{"compound": "FePtPdNi", "space_group": "Pmmm, No. 47", "method": "MACE-MPA-0 (machine-learned potential)", "average volume per atom [A^3/atom]": 13.7}
{"compound": "CuNiMnIn", "space_group": "P4/mmm, No. 123", "system": "superlattice with 2/2 periodicity", "method": "PET-OMat-S (machine-learned potential)", "formation energy from the elements [eV atom⁻¹]": -0.02}
{"compound": "HfZrSeSTe2", "space_group": "Pm", "system": "2 + 2 superlattice", "method": "PBE+D3(BJ)", "near-Fermi-level density of states (DOS, window half-width ≈ 0.4 eV) [states/eV per atom]": 0.238}
{"compound": "Fe2PdNi", "space_group": "P4/mmm, No. 123", "method": "LAK", "remark": "doubtful: it includes the strain energy of another functional's geometry", "formation energy from the elements [eV atom⁻¹]": -0.01}